Simulation summary

formula, symmetry, case, theory, remark, result
IrNi4Zn5, P4/mmm, "(110) surface, 6.2 Å film", BEEF-vdW, doubtful, "near-Fermi-level density of states (DOS, window half-width ≈ 0.2 eV) 0.628 states/eV per atom"
AsCaPPd2, "I4mm, #107", "(100) surface, 8.4 Å thick film", rMS-RPBEl, -, calculated electronic band gap 0.0 eV
Al2Hf3InNiRh2, "Cm, #8", "neutral Rh vacancy (V_{Rh}), supercell of 27 atoms", r²SCAN, -, "near-Fermi-level density of states (DOS, window half-width ≈ 0.4 eV) 0.483 states/eV per atom"
Nb3S8W, "Cm, #8", "Ta-on-Nb substitution (Ta_{Nb}) (site 3 of 3), 1/12 substitution", rev-vdW-DF2, -, "near-Fermi-level density of states (DOS, window half-width ≈ 0.4 eV) 0.553 states/eV per atom"
Al3LaPdPt3, "P2/m, #10", -, r²SCAN, -, "near-Fermi-level density of states (DOS, window half-width ≈ 0.4 eV) 0.341 states/eV per atom; energy relative to the composition-weighted average of LaPt4Al3 and LaPd4Al3 in their R-3m forms 26.04 meV atom⁻¹"
Fe2Rh4Pt3, C2/m, -, GGA-PBEsol, not the ground state, "near-Fermi-level density of states (DOS, window half-width ≈ 0.4 eV) 1.238 states/eV per atom; spin polarisation in the vicinity of the Fermi level 4.65 %; maximum spin magnetic moment on a single atom 2.943 μ_B"
InSe3Y, "R3m, #160", "As-on-Se substitution (As_{Se}) (next to 1 In), 1/21 substitution", r2SCAN+D3(BJ), -, calculated largest gap near EF 0.848 eV; calculated energy gap between occupied and unoccupied states 0.000 eV
Cu2GaPdSc4, "R-3m, #166", -, HISS, -, "near-Fermi-level density of states (DOS, window half-width ≈ 0.2 eV) 0.524 states/eV per atom"